Within r²SCAN, PtIrMnTi [Pmmm, #47] is found to have an electronic density of states near the Fermi level (within about 0.2 eV) of 0.419 states/eV per atom, a mean Fermi speed of 4.445 10⁵ m/s, a spin polarization near the Fermi level of -62.94 % and a maximum local spin moment of 3.875 μB.
V2WTaC4 [C2/m, #12] was studied in BEEF-vdW (remark: doubtful: the average over energy may be far from the value at the Fermi level itself, and can even change the other way), where its electronic density of states near the Fermi level (within about 0.2 eV) equals 0.458 states/eV per atom.